a-ZrO₂/a-Al₂O₃ stack, O atom (bonded to 3 Zr at 2.06 to 2.11 Å; 3.5 Å from the defect's centre; 4.9 Å into the amorphous ZrO2 from the interface) at interstitial H (charge +1; 5.1 Å into the amorphous ZrO2 from the interface) in a stack by hybrid DFT (HSE06) (remark: one small model of the interface; includes a wider rearrangement of the stack) => oxygen partial atomic charge (IAO scheme, ground state) -0.78 e
a-InGaZnO₄ with 6.9 surface OH sites per nm², loss peak (mostly the umbrella of CH3 bonded to C) in the infrared difference spectrum (after less before, reacting groups only, field normal to the surface, 20 cm-1 line width) of the step O-H* + O-SiH2(NHtBu)* → (O)2SiH2* + tBuNH2 (earlier: SiH2(NHtBu)2 binds at O-H and loses NHtBu as tBuNH2), 1.2 nm² cell by r²SCAN+rVV10 (remark: not checked against measurements; one small patch, and a learned potential made the glass; the product may have lower forms) => IR band strength lost per cell, taken as that of one line with the same peak amplitude 10 km/mol
otherwise passivated Si(001)-(2×1):H surface, reaction F* + H* → HF(g) (recombinative desorption) at facing atoms of two dimer rows (Ge-F and Ge-H), 2.36 nm² cell by r²SCAN+rVV10 => change in the supercell dipole moment along the outward surface normal from the pre-reaction surface to the TS 0.12 e Å, Hirshfeld charge on the reacting F atom in the transition state -0.19 e, Hirshfeld charge on the reacting H atom in the transition state 0.05 e
ZrHfO₄ (No. 7), W-vacancy pair (W(Hf)–V(Zr)), polar orthorhombic phase, Hf and Zr in alternate (001) planes, charge -1, spin 1/2, about C1 symmetry, nucleus: Zr with 7 O at 2.04 to 2.31 Å, 3.22 Å from the atom with the most spin by hybrid DFT (HSE06) (remark: this charge is never the stable one; the isotropic part lacks core polarization) => ⁹¹Zr dipolar hyperfine term T (A∥ = a_iso + 2T) -0.15 MHz
reaction Al(iPr-amd)Cl* → Al(iPr-amd)* + Cl* on Al-terminated Ni2Al3(10-11), iPr-amd: N,N'-diisopropylacetamidinate by r²SCAN+rVV10//rev-vdW-DF2 (remark: the same calculation in rev-vdW-DF2 missed its lab check) => activation energy from the adsorbed reactant 1.10 eV
C-decorated Σ9 (114)[11̄0] symmetric tilt grain boundary in fcc Ir, interstitial, 0.8 solute atoms per nm² by r²SCAN + Landauer transport (remark: this method missed its lab check on pure metals' clean boundaries; a lower structure may exist; may not be converged) => ΔRA relative to the clean boundary 0.032 fΩ m², AR 0.582 fΩ m², electron reflection coefficient R (mean) 54.3 %, Landauer G/A 0.9330 ×10¹⁵ S/m²
solid Rh(C6H8)(C5H4Me) (C6H8 has SMILES C1=CCCC=C1), molecular crystal, space group P21/c, 4 formula units per primitive cell, hypothetical packing copied from the Ir analogue by r²SCAN-D4//rev-vdW-DF2 (remark: the same calculation in rev-vdW-DF2 missed its lab check on differences between like compounds) => heat of sublimation at 298 K 88.8 kJ mol⁻¹
VN (No. 187), Fe dopant on a vanadium site (Fe(V)) by PBEsol on r²SCAN geometries (remark: not checked against measurements) => defect formation energy of dissolved Fe, chemical potentials fixed by bulk Fe and bulk V 2.78 eV